Computed values

Compound; Functional; Remark; Result
AlH2Br(ads) → AlH2(ads) + Br(ads) on the Mo(110) surface; harmonic transition-state theory on RPBE//rev-vdW-DF2; only an estimate, as no saddle converged; "log10 of the forward rate constant in s⁻¹ (200 °C) 8.9; log10 of the forward rate constant in s⁻¹ (300 °C) 9.7; log10 of the forward rate constant in s⁻¹ (400 °C) 10.3; log10 of the backward rate constant in s⁻¹ (300 °C, per site at unit coverages) 8.2; log10 of the reaction probability per collision from the gas (300 °C) 0.0"
the reaction CHCHCCH* → CHCCHC* + H* on Ru(10-11); harmonic transition-state theory on optB88-vdW//rev-vdW-DF2; the same calculation in rev-vdW-DF2 missed its lab check on barriers; "log10 of the forward rate constant in s⁻¹ (200 °C) 8.4; log10 of the forward rate constant in s⁻¹ (300 °C) 9.3; log10 of the forward rate constant in s⁻¹ (400 °C) 9.9; log10 of the backward rate constant in s⁻¹ (300 °C, per site at unit coverages) 6.4"